Calculated properties

* aqueous-phase reaction between HF and GeH2(GeH3)2 forming GeHF(GeH3)2 and H2, solutes in molecular (undissociated) form, 1 M in pure water, implicit solvation only: ωB97M-V/SMD//B3LYP-D4 (remark: checked against only a few measurements; the continuum hydrates HF too weakly) Gibbs free energy of reaction at 25 °C -27.2 kJ mol⁻¹, change in electronic energy on reaction -21.5 kJ mol⁻¹
* aqueous-phase reaction between HOCl and GeH2(GeH3)2 forming HCl and GeH(OH)(GeH3)2, solutes in molecular (undissociated) form, 1 M in pure water, implicit solvation only: LC-ωPBE-D3(BJ)/SMD//B3LYP-D4 (remark: checked against only a few measurements) Gibbs free energy of reaction at 25 °C -270.6 kJ mol⁻¹
* aqueous-phase reaction between Si(CH3)3(NHSiH3) and H2O forming Si(OH)(CH3)3 and SiH3(NH2), solutes in molecular (undissociated) form, 1 M in pure water, implicit solvation only: LC-ωPBE-D3(BJ)/SMD//B3LYP-D4 (remark: checked against only a few measurements) Gibbs free energy of reaction at 25 °C -34.5 kJ mol⁻¹
* the aqueous reaction SiH2F(SiH3) + H2O2 → SiH2F(OSiH3) + H2O, undissociated molecules at 1 mol/L in pure water, no explicit solvent: LC-ωPBE-D3(BJ)/SMD//B3LYP-D4 (remark: checked against only a few measurements) Gibbs free energy of reaction at 25 °C -523.8 kJ mol⁻¹
* aqueous reaction H2O + Si(OH)3(C(SiH3)3) → Si(OH)4 + SiH3(CH(SiH3)2), solutes in molecular (undissociated) form, 1 M in pure water, implicit solvation only: r2SCAN-D4/SMD//B3LYP-D4 (remark: checked against only a few measurements) Gibbs free energy of reaction at 25 °C -92.1 kJ mol⁻¹
* aqueous-phase reaction between CH3C(O)OOH and GeHF3 forming CH3COOH and GeF3(OH), solutes in molecular (undissociated) form, 1 M in pure water, implicit solvation only: PBE0-D3(BJ)/SMD//B3LYP-D4 (remark: checked against only a few measurements) Gibbs free energy of reaction at 25 °C -347.3 kJ mol⁻¹
* aqueous reaction H2O + [Si(OH)3(OIn(OH)3)]⁻ → Si(OH)4 + [In(OH)4]⁻, solutes in molecular (undissociated) form, 1 M in pure water, implicit solvation only: DLPNO-CCSD(T)/CBS//B3LYP-D4 plus ωB97M-V/SMD solvation (remark: checked against only a few measurements) Gibbs free energy of reaction at 25 °C 22.1 kJ mol⁻¹
* aqueous reaction HF + H4O6Si2 (SMILES O[Si]1(O)O[Si](O)(O)O1) → Si(OH)3(OSiF(OH)2), solutes in molecular (undissociated) form, 1 M in pure water, implicit solvation only: DLPNO-CCSD(T)/CBS//B3LYP-D4 plus ωB97M-V/SMD solvation (remark: checked against only a few measurements; the continuum hydrates HF too weakly) Gibbs free energy of reaction at 25 °C -114.0 kJ mol⁻¹
* aqueous-phase reaction between Br2 and GaCl2(NH2)(H2O) forming NH2Br and GaBrCl2(H2O), solutes in molecular (undissociated) form, 1 M in pure water, implicit solvation only: r2SCAN-D4/SMD//B3LYP-D4 (remark: checked against only a few measurements) Gibbs free energy of reaction at 25 °C 33.0 kJ mol⁻¹
* aqueous reaction HF + [Si(OH)3(OB(OH)3)]⁻ → [B(OH)4]⁻ + SiF(OH)3, solutes in molecular (undissociated) form, 1 M in pure water, implicit solvation only: LC-ωPBE-D3(BJ)/SMD//B3LYP-D4 (remark: ωB97M-V favors borates' fluorination far too much, to judge by measurements; the continuum hydrates HF too weakly; continuum solvation is poor at so high a charge) Gibbs free energy of reaction at 25 °C -22.4 kJ mol⁻¹
* the aqueous reaction SiF2(OSiH3)2 + H2O2 → SiF2(OOH)(OSiH3) + SiH3(OH), undissociated molecules at 1 mol/L in pure water, no explicit solvent: DLPNO-CCSD(T)/CBS//B3LYP-D4 plus ωB97M-V/SMD solvation (remark: checked against only a few measurements) Gibbs free energy of reaction at 25 °C 42.9 kJ mol⁻¹
* reaction in water from reactants Si(OH)(NH2)2(NHSiH3) and H3PO4 to products SiH3(NH2) and Si(OH)(NH2)2(OP(O)(OH)2), solutes in molecular (undissociated) form, 1 M in pure water, implicit solvation only: r2SCAN-D4/SMD//B3LYP-D4 (remark: checked against only a few measurements) Gibbs free energy of reaction at 25 °C -69.1 kJ mol⁻¹
* aqueous-phase reaction between H2O2 and GeH(OH)2(SiH3) forming H2O and GeH(OH)2(OSiH3), solutes in molecular (undissociated) form, 1 M in pure water, implicit solvation only: ωB97M-V/SMD//B3LYP-D4 (remark: checked against only a few measurements) Gibbs free energy of reaction at 25 °C -454.6 kJ mol⁻¹, change in electronic energy on reaction -469.9 kJ mol⁻¹
* aqueous-phase reaction of Ga(OH)2(OGa(OH)2(H2O))(H2O) with NH2OH to give Ga(OH)2(ONH2)(H2O) and Ga(OH)3(H2O), solutes in molecular (undissociated) form, 1 M in pure water, implicit solvation only: ωB97M-V/SMD//B3LYP-D4 (remark: checked against only a few measurements) Gibbs free energy of reaction at 25 °C 15.6 kJ mol⁻¹, change in electronic energy on reaction 18.4 kJ mol⁻¹
* aqueous reaction H2O2 + H16OSi10 (SMILES O[SiH]1[SiH]2[SiH2][SiH]3[SiH2][SiH]([SiH2]2)[SiH2][SiH]1[SiH2]3) → H2O + H16O2Si10 (SMILES O[SiH]1O[SiH]2[SiH2][SiH]3[SiH2][SiH]([SiH2]2)[SiH2][SiH]1[SiH2]3), solutes in molecular (undissociated) form, 1 M in pure water, implicit solvation only: DLPNO-CCSD(T)/CBS//B3LYP-D4 plus ωB97M-V/SMD solvation (remark: checked against only a few measurements) Gibbs free energy of reaction at 25 °C -504.1 kJ mol⁻¹
* aqueous-phase reaction between HF and GeH(OH)2(GeH3) forming H2 and GeF(OH)2(GeH3), solutes in molecular (undissociated) form, 1 M in pure water, implicit solvation only: ωB97M-V/C-PCM//B3LYP-D4 (remark: checked against only a few measurements) Gibbs free energy of reaction at 25 °C -57.8 kJ mol⁻¹
* the aqueous reaction HF + SiH(OH)2(NHSiH3) → SiH3(NH2) + SiHF(OH)2, undissociated molecules at 1 mol/L in pure water, no explicit solvent: ωB97M-V/C-PCM//B3LYP-D4 (remark: checked against only a few measurements) Gibbs free energy of reaction at 25 °C -74.9 kJ mol⁻¹
* the aqueous reaction HCl + Nb(O)(OH)2(ONb(O)(OH)2) → Nb(O)Cl(OH)2 + Nb(O)(OH)3, undissociated molecules at 1 mol/L in pure water, no explicit solvent: ωB97M-V/SMD//B3LYP-D4 (remark: checked against only a few measurements) Gibbs free energy of reaction at 25 °C -17.2 kJ mol⁻¹, change in electronic energy on reaction -12.2 kJ mol⁻¹
* the aqueous reaction H2O + Ge(OH)(GeH3)(SiH3)2 → GeH4 + Ge(OH)2(SiH3)2, undissociated molecules at 1 mol/L in pure water, no explicit solvent: LC-ωPBE-D3(BJ)/SMD//B3LYP-D4 (remark: checked against only a few measurements) Gibbs free energy of reaction at 25 °C -2.9 kJ mol⁻¹
* aqueous-phase reaction between SiF2(GeH3)2 and H2O2 forming SiF2(GeH3)(OGeH3) and H2O, solutes in molecular (undissociated) form, 1 M in pure water, implicit solvation only: LC-ωPBE-D3(BJ)/SMD//B3LYP-D4 (remark: checked against only a few measurements) Gibbs free energy of reaction at 25 °C -469.8 kJ mol⁻¹
* aqueous reaction H2O + H16O2Si10 (SMILES O[Si]1(O)[SiH]2[SiH2][SiH]3[SiH2][SiH]([SiH2]2)[SiH2][SiH]1[SiH2]3) → H18O3Si10 (SMILES O[Si](O)(O)[SiH]1[SiH2][SiH]2[SiH2][SiH2][SiH2][SiH]([SiH2]2)[SiH2]1), solutes in molecular (undissociated) form, 1 M in pure water, implicit solvation only: LC-ωPBE-D3(BJ)/SMD//B3LYP-D4 (remark: checked against only a few measurements) Gibbs free energy of reaction at 25 °C -63.9 kJ mol⁻¹
* aqueous reaction CH6O6Si4 (SMILES C[Si]12O[SiH]3O[SiH](O[SiH](O3)O1)O2) + H3PO4 → CH9O10PSi4 (SMILES C[Si]1(OP(=O)(O)O)O[SiH]2O[SiH](O)O[SiH](O2)O1), solutes in molecular (undissociated) form, 1 M in pure water, implicit solvation only: ωB97M-V/C-PCM//B3LYP-D4 (remark: checked against only a few measurements) Gibbs free energy of reaction at 25 °C -50.6 kJ mol⁻¹
* aqueous reaction CH3COOH + Al(OH)2(NHAl(OH)2(H2O))(H2O) → Al(OH)2(OC(O)(CH3))(H2O) + Al(OH)2(NH2)(H2O), solutes in molecular (undissociated) form, 1 M in pure water, implicit solvation only: ωB97M-V/C-PCM//B3LYP-D4 (remark: checked against only a few measurements) Gibbs free energy of reaction at 25 °C -44.2 kJ mol⁻¹
* aqueous-phase reaction between H2O and Ge(OH)3(GeH3) forming GeH4 and Ge(OH)4, solutes in molecular (undissociated) form, 1 M in pure water, implicit solvation only: PBE0-D3(BJ)/SMD//B3LYP-D4 (remark: checked against only a few measurements) Gibbs free energy of reaction at 25 °C 0.4 kJ mol⁻¹